Crystal  Symmetry  Theory  Shortest center-to-vertex distance in the Ge coordination polyhedron [Å]  Longest Ge bond length in the first coordination shell [Å]
Mn2GeMoO7  Cm  PBEsol  1.753  1.786
Ge5SiP6  Cm  PBE+D3(BJ)  2.357  2.481
Rb2GeSe3  C2/m  PBEsol  2.308  2.441
ordered Ge1.5Si1.5N4  Pm  PBEsol  1.812  1.857
ordered GeS0.125Se0.875  Pm  rev-vdW-DF2  2.442  2.607
GeSiO4  P21  PBE  1.754  1.768
ordered Ge0.125Si0.875  Pm  r²SCAN  2.382  2.409